When a neutral Si vacancy in 3C-SiC (space group F-43m) is calculated with r2SCAN, the change in total cell magnetization due to one vacancy is 0.00 μB. We ran PBEsol on a neutral iron vacancy (V_Fe) in Fe₄Ni₅Al₁₀ (space group I4/m, #87) and found that its change in total cell magnetization due to one vacancy is 0.00 μB. When a neutral O vacancy in cubic Y2O3 (space group Ia-3) is calculated with r2SCAN, the change in total cell magnetization due to one vacancy is 0.00 μB. When a neutral oxygen vacancy (V_O) in RbBa₇Zr₈O₂₄ (space group Pm3̄m, #221) is calculated with r2SCAN, the change in total cell magnetization due to one vacancy is 0.00 μB. We ran r²SCAN+rVV10 on a neutral S vacancy in In3SbS2 (space group Pmn21) and found that its change in total cell magnetization due to one vacancy is 0.00 μB. When a neutral arsenic vacancy (V_As) in Cs₇GeAs₇S₁₅ (space group P1, #1) is calculated with r²SCAN+rVV10, the change in total cell magnetization due to one vacancy is 1 μB. We ran HSE06 on a neutral selenium vacancy (V_Se) in LiCa₄AgAs₂Se₂ (space group Pmmn, #59) and found that its change in total cell magnetization due to one vacancy is 0.00 μB. We ran r²SCAN+rVV10 on a neutral copper vacancy (V_Cu) in PdCu₂Be₃ (space group P3̄m1, #164) and found that its change in total cell magnetization due to one vacancy is 0.00 μB.